Crystal  Symmetry  System  Method  Remark  Result
ordered ZnS$_{0.4}$Se$_{0.2}$Te$_{0.4}$ (010)  #8  8.1 Å thick layer  HSE06 hybrid DFT  -  calculated band gap 3.00 eV
ordered Hf$_{0.5}$Zr$_{0.5}$S$_{1.25}$Se$_{0.75}$  #156  neutral S$_{i}$ defect, 36-atom cell, μ$_i$ = μ$_i$(pure element)  r2SCAN+D3(BJ)  -  defect formation energy 1.10 eV
Al$_2$Ga$_4$P$_5$As  #1  -  PET-OMAD-S (machine-learned potential)  -  energy of formation -0.43 eV per atom
Sc$_3$AsTe  #11  -  r2SCAN+rVV10  -  volume 22.4 Å³ per atom
ZrIr$_2$Si  #63  -  PET-MAD-S 1.6 (machine-learned potential)  -  shear modulus (Hill average) 75.12 GPa; Young's modulus (Hill average) 202.0 GPa; Poisson's ratio (Hill average) 0.344; longitudinal speed of sound in a polycrystal 4.842 km/s; transverse speed of sound in a polycrystal 2.358 km/s; elastic Debye temperature 316.5 K
Ag$_3$SiTe$_4$  #31  neutral Va$_{Te}$ defect (site 2 of 3), 32-atom cell, μ$_i$ = μ$_i$(pure element)  r2SCAN+SOC  doubtful: it includes the strain energy of another functional's geometry  defect formation energy 1.45 eV
Ta$_5$VMo$_4$ (110)  #123  4.5 Å thick layer  DFT (PBEsol)  -  surface energy 2.92 J/m²
Ba3Ga2Si4  C2/m  Sn substituting for Ga, 1 in 6  HISS  -  density of states within about 0.4 eV of the Fermi level 0.347 states/eV per atom
SrPd$_2$Al  #194  neutral Va$_{Al}$ defect, 32-site supercell  r2SCAN meta-GGA  -  mean outward shift of the defect site's first shell of neighbours -0.034 Å; largest shift of a host atom 0.051 Å
SrCa2Ga2  I4/mmm  (100) surface, 12.1 Å film  vdW-DF  -  work function 1.76 eV
ScHfMn$_4$  #216  Re$_{Mn}$ defect, 1 out of 16  DFT (PBEsol)  -  density of states within about 0.4 eV of the Fermi level 1.154 states/eV per atom; net spin moment of the cell 7.29 μB; largest spin moment on one atom 0.761 μB
Sr$_2$Ca$_4$La  #156  -  MACE-MPA-0 (machine-learned potential)  -  bulk modulus 18 GPa
NbSe$_2$  #194  Pd$_{Nb}$ defect (site 2 of 2), 1 out of 16  GFN1-xTB (tight binding)  doubtful: it relaxed to a cell whose proportions differ from the given one's by over 8%  density of states within about 0.4 eV of the Fermi level 0.920 states/eV per atom
Ba$_3$Pb$_5$  #63  As$_{Pb}$ defect (11-fold site), 1 out of 20  DFT-LDA  doubtful: it includes the strain energy of another functional's geometry  substitution energy -0.33 eV
TiPdGe  #157  vanadium-on-titanium substitution, 1 out of 9  HSE06 hybrid DFT  -  density of states within about 0.4 eV of the Fermi level 0.383 states/eV per atom
ZrPd9Sb2  P4/mmm  neutral Zr-on-Sb antisite, 24-atom cell, from the pure elements  DFT (PBEsol)  -  defect formation energy -1.75 eV
Cd$_4$Hg$_3$Te$_7$  #160  Mn$_{Cd}$ defect (site 3 of 4), 1 out of 12  HSE06 hybrid DFT  -  lattice constant a 8.031 Å; lattice constant b 4.637 Å; lattice constant c 26.60 Å; mean distance from the doped site to its 4 nearest neighbours 2.774 Å; change in volume per atom -0.397 %
Na4Cd4AsP3  P-43m  -  DFT (PBEsol)  -  bulk modulus 49 GPa
MgAu$_2$Ga  #194  Al$_{Ga}$ defect, 1 out of 8  HSE06 hybrid DFT  -  density of states within about 0.4 eV of the Fermi level 0.185 states/eV per atom
CaLa$_3$Te$_4$  #65  neutral Va$_{Te}$ defect (next to 2 Ca and 4 La), 32-atom cell, μ$_i$ = μ$_i$(pure element)  DFT-LDA  -  defect formation energy 4.17 eV
ZrPtS$_3$Se  #156  Cl$_{S}$ defect (site 3 of 3), 1 out of 12  HSE06+D3(BJ)  doubtful: it includes the strain energy of another functional's geometry  substitution energy 0.06 eV
PdAl$_2$  #62  Li$_{Pd}$ defect, 1 out of 8  r2SCAN meta-GGA  -  lattice constant a 5.474 Å; lattice constant b 4.118 Å; lattice constant c 8.095 Å; mean distance from the doped site to its 12 nearest neighbours 2.779 Å; change in volume per atom 1.907 %
FrLuS$_2$ (11$\bar{2}$0)  #194  6.0 Å thick layer  HSE06 hybrid DFT  -  calculated band gap 2.63 eV
MgScAu$_2$  #225  -  DFT (PBEsol)  -  calculated band gap 0.00 eV